DD-PBE0 on HSE06 geometries run on α-Al2O3 in R-3c, Mo on Al's site, charge -1, spin 1, about C3 symmetry finished: total net spin on aluminum atoms = 0.04 electrons, total net spin on molybdenum atoms = 1.60 electrons, total net spin on oxygen atoms = 0.36 electrons